Simulation summary

Compound	Space group	System	Functional	Remark	Result	observed
tetragonal NdTeCl	P4/nmm	-	TM	-	net magnetic moment μ 1.00 μB/atom	-
stannite-type Cu₂HgSiTe₄	-	Pb_Si center, 1 of 4 replaced	r²SCAN	-	a-axis lattice constant 6.194 Å; lattice parameter c 12.00 Å; average nearest-neighbor distance at the 4-coordinate dopant site 2.880 Å; relative change in volume per atom 2.741 %	-
tetragonal Ti₂Ta₅Nb	I4/mmm	-	r²SCAN	-	a-axis lattice constant 6.591 Å; lattice parameter c 6.540 Å	-
B20 CoSi	-	In_Co center, 1 of 16 replaced	HSE06	-	calculated energy separation between the highest filled and lowest empty states 0.000 eV	-
orthorhombic YPt₅Pd₂	Pbam	Au_Pd center, 1 of 8 replaced	r²SCAN	-	substitutional energy 0.20 eV	-
Au9Cu8Ag	Cm	far pair	EAM (force field)	doubtful: the cell, or its vacuum, may be too small for this result	pair interaction energy (negative = attractive) 0.013 eV	-
trigonal Sr₃TiFe₂O₉	P-3m1	Ni_Fe center, 1 of 6 replaced	r2SCAN-L	doubtful: it includes the strain energy of another functional's geometry	substitutional energy 1.49 eV	-
tetragonal NiTa₂O₆	P4₂/mnm	-	vdW-DF2	-	formation enthalpy -2.76 eV per atom	-
orthorhombic SrPd₂Ga₅	Immm	Ba_Sr center, 1 of 4 replaced	r2SCAN+SOC	doubtful: it includes the strain energy of another functional's geometry	substitutional energy 0.00 eV	-
orthorhombic La₂NiS	Cmcm	-	SevenNet-0 (machine-learned potential)	-	mean atomic volume 25.2 Å³/atom	-
monoclinic Pt₂Co₃Ni₂Al₇	P2/m	-	BEEF-vdW	-	D(E) averaged from about 0.4 eV below to about 0.4 eV above E_F 0.461 states/eV per atom; near-E_F spin polarization -10.53 %; highest spin magnetic moment among all atomic sites 0.767 μ_B	-
trigonal Y₂ScAg₃S₆	P31m	-	r²SCAN	doubtful	effective mass of electrons 1.12 m₀	-
rhombohedral Mg₂YPd₄Zn	R-3m	neutral Y_Mg center, 32 atoms/cell	MS-B86bl	-	D(E) averaged from about 0.4 eV below to about 0.4 eV above E_F 0.421 states/eV per atom	-
In2SnBi2	C2/m	-	PBEsol+D3(BJ)	doubtful: it includes the strain energy of another functional's geometry	formation enthalpy -0.01 eV per atom	-
NaBa2Sr2Ta3O12	Fmmm	-	HSE06	-	density 7.274 g/cc; average nearest-neighbour interatomic distance 2.149 Å; a-axis lattice constant 8.196 Å; b lattice parameter 11.52 Å; lattice parameter c 11.68 Å; avg. distance from Ba to its 12 NNs 2.917 Å	-
hexagonal Zr₄SnC₂Sb	P-6m2	-	PET-OMat-S (machine-learned potential)	-	Voigt–Reuss–Hill shear modulus 69.46 GPa; E_Hill 176.3 GPa; elastic stiffness c11 205.9 GPa; elastic stiffness c12 81.96 GPa; elastic stiffness c13 89.17 GPa; elastic stiffness c33 213.5 GPa	-
tetragonal LaPdSb₂ (100) surface	P4/nmm	film thickness 9.0 Å	PBEsol	-	average nearest-neighbour interatomic distance 2.812 Å; film thickness (nucleus to nucleus) 7.406 Å; minimum nearest-neighbour distance 2.611 Å	-
tetragonal FePdNi	I4mm	-	PBEsol+SOC	-	net magnetic moment μ 1.23 μB/atom	-
LaY3As4	Cmmm	neutral La-on-Y antisite (site 1 of 2), 32-atom cell, from the pure elements	PBEsol	-	ΔE_f 0.41 eV	-
tetragonal Ta₂Rh (100) surface	I4/mcm	film thickness 12.5 Å	optB88-vdW	-	work function 3.78 eV	-
monoclinic CrSeI	P2₁/m	two-dimensional structure, 1L	r2SCAN+SOC	-	highest spin magnetic moment among all atomic sites 3.221 μ_B; maximum absolute local orbital moment 0.015 μ_B	-
tetragonal Mg₄ZnGa (110) surface	P4/mmm	film thickness 4.6 Å	r²SCAN	-	average nearest-neighbour interatomic distance 2.746 Å; film thickness (nucleus to nucleus) 2.660 Å; minimum nearest-neighbour distance 2.677 Å	-
BaAgSi	P63/mmc	(11-20) surface, 10.9 Å film	r2SCAN+SOC	-	D(E) averaged from about 0.2 eV below to about 0.2 eV above E_F 0.828 states/eV per atom	-
monoclinic Si (100) surface	P2₁/m	14.2 Å thick hydrogen-passivated film	HISS	-	calculated direct band gap 1.825 eV	bulk Si (phase not stated): smallest direct gap = 3.4 eV (4.2 K, at Γ point)
Ba2YS3	P-3m1	(11-20) surface, 12.5 Å film	r²SCAN	-	D(E) averaged from about 0.2 eV below to about 0.2 eV above E_F 0.421 states/eV per atom	-
monoclinic V₇W₂Mo₂	C2/m	-	r²SCAN	-	calculated band gap 0.00 eV	-
Au	-	In_Au center, 1 of 27 replaced	r²SCAN	doubtful	D(E) averaged from about 0.4 eV below to about 0.4 eV above E_F 0.247 states/eV per atom	-
monoclinic Cd₂HgSe₂Te	Cm	-	HSE06	-	minimum nearest-neighbour distance 2.660 Å	-
orthorhombic K₂NaInSb₂	Cmce	neutral Va_In center, 24 atoms/cell	DD-RSH-CAM	doubtful: the moment doesn't fit the electron count, so bands are partly filled on this k-mesh	calculated largest energy gap near the Fermi level 0.471 eV; calculated energy separation between the highest filled and lowest empty states 0.000 eV; total spin magnetic moment of the cell 2 μ_B; highest spin magnetic moment among all atomic sites 0.368 μ_B	-
trigonal GaAl₂AsSb₂	P3m1	Sn_Al center (site 1 of 4), 1 of 16 replaced	LDA	doubtful: it includes the strain energy of another functional's geometry	substitutional energy 1.08 eV	-
HfW3C4	P-1	Zr substituting for W (site 2 of 2), 1 in 12	rev-vdW-DF2	doubtful: the cells may differ in a second way, such as a distortion that only some of them made, so their differences needn't come from the stated change	D(E) averaged from about 0.4 eV below to about 0.4 eV above E_F 0.294 states/eV per atom	-
cubic MgRuIrSn	F-43m	Sb_Sn center, 25% Sb substitution	r²SCAN	-	a-axis lattice constant 6.285 Å; average nearest-neighbor distance at the 8-coordinate dopant site 2.702 Å; relative change in volume per atom -0.296 %	-